First-principles data

formula; case; theory; remark; 183W isotropic hyperfine interaction at the main spin-bearing atom, charge state +1 [MHz]
substitutional W at the In site with added H near the interface between amorphous Al₂O₃ and bixbyite In₂O₃(001); 6.6 Å into the bixbyite In2O3 from interface 1; HSE06; "one site in one model; this method missed its lab check"; -121.8